Calculated properties

crystal & space group & system & functional & remark & result & measured \\
\hline
Co3PtGeSi3 & Pm & +1.2% equibiaxial strain in (001) & MACE-MPA-0 (machine-learned potential) & - & ΔE vs. the undeformed cell 3.242 meV atom⁻¹; average in-plane normal stress (+ tensile, − compressive) 3.299 GPa & - \\
Sn3HfS7Se & - & two-dimensional (2D) nanosheet, fixed TiSn3S7Se cell & AM05 & - & EA 5.8 eV & - \\
Zn4SeTe3 & P3m1 & - & SevenNet-l3i5 (machine-learned potential) & - & minimum optical phonon frequency ω_min at the Γ point (imaginary modes negative) 33.04 cm⁻¹ & - \\
PtO2 & - & two-dimensional (2D) nanosheet, in-plane ε_xx = ε_yy = -1.6% & PW91 & - & ΔE vs. the undeformed cell 8.242 meV atom⁻¹; average in-plane stress σ_2D (+ tensile, − compressive) -2.886 N/m & - \\
Ge & Ia-3 & at 4 GPa & Tersoff (force field) & - & minimum optical phonon frequency ω_min at the Γ point (imaginary modes negative) 112.0 cm⁻¹ & - \\
BaSrPCl & P4/mmm & - & r²SCAN & - & elastic modulus C33 110.8 GPa; elastic modulus C44 15.64 GPa; Hill-averaged Poisson ratio 0.243; longitudinal sound velocity v_l (polycrystalline) 4.344 km s⁻¹; S-wave velocity of the polycrystalline material 2.531 km s⁻¹; elastic Debye temperature θ_D 264.1 K & - \\
InScN2 & C2/m & - & PBE & doubtful: it includes the strain energy of another functional's geometry & ΔE relative to the Cm configuration -6.698 meV atom⁻¹ & - \\
Nb2NiO6 & P-1 & fixed NiV2O6 cell & HSE06 & - & highest spin moment of any atom 1.633 Bohr magnetons & - \\
Pb2SSe & - & two-dimensional (2D) nanosheet, in-plane ε_xx = ε_yy = +1% & vdW-DF-cx & - & computed smallest direct gap 1.388 eV & - \\
fluorite CdF2 & Fm-3m & +2.4% biaxial strain in the (111) plane, other dimensions held & GW (G₀W₀@LDA) & - & computed bandgap energy 5.4 eV & unstrained CdF2 (Fm-3m): band gap 8.0 eV (approximate) \\
NiCu5Al2 & R-3m & on the lattice of AgCu5Al2 & revTPSS & - & near-Fermi-level density of states (DOS, window half-width ≈ 0.2 eV) 0.347 states/eV per atom & - \\
Al2Mg & Cmcm & - & PET-MAD-S 1.6 (machine-learned potential) & - & volume 18 A^3/atom & - \\
Cd3S2Se & P3m1 & (0001)-plane biaxial strain: +1.5%, cell clamped out of plane & PBE & - & average distance from each atom to its closest neighbor 2.609 Å; distance from cadmium to the closest atom in its first coordination shell 2.584 Å; distance from Cd to its farthest first-shell neighbor 2.705 Å & - \\
rock-salt AgBr & Fm-3m & - & r²SCAN & - & computed smallest direct gap 3.193 eV & AgBr (phase not stated): smallest direct gap 4.44 eV (4.2 K, exciton peak plus binding energy, optical absorption) \\
VTi2HfO8 & Pm & - & r²SCAN & - & total magnetic moment per atom 0.1 μB/atom & - \\
W3NbSe8 & Pmm2 & uniaxial strain ε = -2% along [100] & GFN1-xTB (tight binding) & - & computed bandgap energy 0.0 eV & - \\